Computed values

| Compound | Space group | Method | Remark | Result |
|---|---|---|---|---|
| Sc5Co2Ag | I4/mcm | r2SCAN meta-GGA | - | Drude plasma frequency 2.04 eV; Fermi velocity v<sub>F</sub> (rms) 1.92 ×10⁵ m/s; ρ·λ 24.9 ×10⁻¹⁶ Ω m²; ħω_p,min 1.87 eV; ω<sub>p</sub>,max 2.12 eV; ρλ product along the best axis 23.6 ×10⁻¹⁶ Ω m² |
| UGeS | P4/nmm | r2SCAN meta-GGA | - | barycentre of the filled part of the Ge 4p band referenced to the Fermi energy -2.44 eV; number of electrons in occupied 3p states per S atom 4.3; barycentre of the filled part of the S 3p band referenced to the Fermi energy -4.03 eV |
| PrMgSi2 | I41/amd | r2SCAN meta-GGA | - | dip position in the reflection spectrum 440 nm; dip reflectance 50 % |
| Ba<sub>4</sub>AsSe<sub>2</sub>I | P2/m | HSE06 hybrid DFT | - | calculated minimum vertical gap between the valence and conduction bands 0.93 eV; bandgap calculated with spin–orbit coupling (SOC) 0.89 eV; calculated spin-orbit-corrected direct band-gap energy 0.89 eV |
| Al<sub>2</sub>ZnPd<sub>5</sub> | I4/mmm | r2SCAN meta-GGA | - | D(E<sub>F</sub>) 0.33 per eV per atom |
| Sn<sub>4</sub>PdRh<sub>3</sub>Ca<sub>2</sub> | P-4m2 | r2SCAN meta-GGA | metallic, and in good metals electrons carry most of the heat | ratio of bulk modulus to shear modulus 7.81; longitudinal sound velocity v<sub>L</sub> 3.89 km s⁻¹; S-wave velocity V<sub>S</sub> 1.29 km s⁻¹; average sound velocity 1.47 km s⁻¹; Debye temperature θ<sub>D</sub> 157 K; minimum lattice thermal conductivity 0.46 W/m-K |
| InCaCs<sub>2</sub>Sb<sub>2</sub> | Ibam | r2SCAN+rVV10 | - | average Bader charge of Cs 0.68 e; average Bader charge of Ca 1.35 e; average Bader charge of In 0.21 e; average Bader charge of Sb -1.46 e |
| SnLa<sub>4</sub>Se<sub>2</sub>S | Imma | HSE06 hybrid DFT | - | bandgap calculated with spin–orbit coupling (SOC) 0.00 eV |
| Pd<sub>8</sub>V<sub>2</sub>Nb | C2/m | r2SCAN meta-GGA | - | Nb 4d contribution to N(E<sub>F</sub>) in states per eV per Nb atom 0.89; V 3d contribution to N(E<sub>F</sub>) in states per eV per V atom 1.68; Pd 4d contribution to N(E<sub>F</sub>) in states per eV per Pd atom 0.34 |
| Ba3NbF10 | Cmcm | r2SCAN meta-GGA | - | average Bader charge of Ba 1.74 e; average Bader charge of Nb 2.71 e; average Bader charge of F -0.79 e |
| Ag2 F8 Ge1 Na1 | P2/m | r2SCAN+rVV10 | - | total magnetic moment per atom 0.00 μ_B/atom |
| BaPd4SnAs2 | P4/mmm | r2SCAN meta-GGA | - | spectral reflectance R(λ) at 450 nm 41 %; spectral reflectance R(λ) at 550 nm 46 %; spectral reflectance R(λ) at 633 nm 59 %; spectral reflectance R(λ) at 650 nm 61 % |
| Au2Zn | I4/mmm | r2SCAN meta-GGA | - | shortest Au–Zn bond length 2.70 Å |
| Ga<sub>9</sub>Rb<sub>2</sub>Fr | I-4m2 | r2SCAN meta-GGA | - | effective mass of conduction electrons within the a–b plane 0.42 m0; effective electron mass in the c direction 0.41 m0 |
| YLa<sub>2</sub>Cs<sub>3</sub>Se<sub>6</sub> | C2/m | HSE06 hybrid DFT | - | calculated bandgap 2.82 eV |
| AlMnFe<sub>2</sub> | Immm | r2SCAN meta-GGA | - | spectral reflectance R(λ) at 450 nm 54 %; spectral reflectance R(λ) at 550 nm 57 %; spectral reflectance R(λ) at 633 nm 60 %; spectral reflectance R(λ) at 650 nm 60 % |
| C<sub>14</sub>H<sub>14</sub>F<sub>6</sub>N<sub>2</sub>O<sub>6</sub>S<sub>2</sub> | P-1 | r2SCAN+rVV10 | - | effective mass of electrons 37.00 m0 |
| CoFe<sub>6</sub>Ge | R-3m | r2SCAN meta-GGA | - | mean Bader basin volume V<sub>Bader</sub> of Fe 11.3 Å³; mean Bader basin volume V<sub>Bader</sub> of Co 12.0 Å³; mean Bader basin volume V<sub>Bader</sub> of Ge 14.6 Å³ |
| Cu<sub>2</sub>CaSb<sub>2</sub> | I4/mmm | r2SCAN meta-GGA | - | spectral reflectance R(λ) at 450 nm 52 %; spectral reflectance R(λ) at 550 nm 45 %; spectral reflectance R(λ) at 633 nm 43 %; spectral reflectance R(λ) at 650 nm 43 % |
| Ga<sub>8</sub>In<sub>3</sub>Zn<sub>3</sub> | Immm | r2SCAN meta-GGA | - | D(E<sub>F</sub>) 0.35 per eV per atom |
| Ga<sub>4</sub>ZnNi<sub>3</sub>La<sub>2</sub> | P-4m2 | r2SCAN meta-GGA | - | spectral reflectance R(λ) at 450 nm 47 %; spectral reflectance R(λ) at 550 nm 52 %; spectral reflectance R(λ) at 633 nm 60 %; spectral reflectance R(λ) at 650 nm 61 % |
| GaPd<sub>6</sub>Sr<sub>2</sub>P | R-3m | r2SCAN meta-GGA | - | formation energy per atom -0.75 eV/atom |
| Co2TiGa | P4/mmm | r2SCAN meta-GGA | - | imaginary part of the interband dielectric function at 0.5 eV 19; imaginary part of the interband dielectric function at 0.75 eV 15; imaginary part of the interband dielectric function at 1 eV 11; imaginary part of the interband dielectric function at 1.25 eV 14; imaginary part of the interband dielectric function at 1.5 eV 13; imaginary part of the interband dielectric function at 2 eV 23 |
| Pu<sub>2</sub>CeK<sub>3</sub>Se<sub>6</sub> | C2/m | HSE06 hybrid DFT | - | calculated minimum vertical gap between the valence and conduction bands 2.29 eV |
| Ni<sub>6</sub>TiGe | P4/mmm | r2SCAN meta-GGA | - | single-crystal elastic constant C11 307 GPa; single-crystal elastic constant C12 166 GPa; single-crystal elastic constant C13 172 GPa; single-crystal elastic constant C33 296 GPa; single-crystal elastic constant C44 134 GPa; single-crystal elastic constant C66 127 GPa |
| IrSr<sub>3</sub>O<sub>6</sub> | R-3 | r2SCAN meta-GGA | - | elastic shear modulus 34.8 GPa; Young's modulus of elasticity 93.4 GPa; Poisson's coefficient ν 0.34; theoretical density 5.75 g cm⁻³; bulk modulus (K) 99.4 GPa; A^U 0.33 |
| PtPdLi<sub>2</sub>H<sub>6</sub> | R-3 | r2SCAN meta-GGA | - | number of electrons in occupied 4d states per Pd atom 9.4; barycentre of the filled part of the Pd 4d band referenced to the Fermi energy -3.56 eV; number of electrons in occupied 5d states per Pt atom 8.9; barycentre of the filled part of the Pt 5d band referenced to the Fermi energy -4.83 eV; number of electrons in occupied 1s states per H atom 1.2; barycentre of the filled part of the H 1s band referenced to the Fermi energy -6.29 eV |
| Sn<sub>2</sub>ZnPtBa | P4/nmm | r2SCAN meta-GGA | - | bulk modulus 68 GPa |
| ZrInCuTe<sub>3</sub> | Cmcm | r2SCAN+rVV10 | - | ratio of bulk modulus to shear modulus 1.80; longitudinal sound velocity v<sub>L</sub> 3.06 km s⁻¹; S-wave velocity V<sub>S</sub> 1.73 km s⁻¹; average sound velocity 1.92 km s⁻¹; Debye temperature θ<sub>D</sub> 191 K; minimum lattice thermal conductivity 0.40 W/m-K |
| Sc2CoRh5B2 | P4/mbm | r2SCAN meta-GGA | - | Sc 3d contribution to N(E<sub>F</sub>) in states per eV per Sc atom 0.27; Co 3d contribution to N(E<sub>F</sub>) in states per eV per Co atom 0.85; Rh 4d contribution to N(E<sub>F</sub>) in states per eV per Rh atom 0.53; B 2p contribution to N(E<sub>F</sub>) in states per eV per B atom 0.19 |
| ThMgN<sub>2</sub> | Pnma | r2SCAN meta-GGA | - | ratio of bulk modulus to shear modulus 1.91; longitudinal sound velocity v<sub>L</sub> 5.60 km s⁻¹; S-wave velocity V<sub>S</sub> 3.11 km s⁻¹; average sound velocity 3.46 km s⁻¹; Debye temperature θ<sub>D</sub> 429 K; minimum lattice thermal conductivity 1.1 W/m-K |
| SnNb<sub>5</sub> | Cmmm | r2SCAN meta-GGA | - | total DOS at the Fermi energy calculated with SOC 0.83 per eV per atom |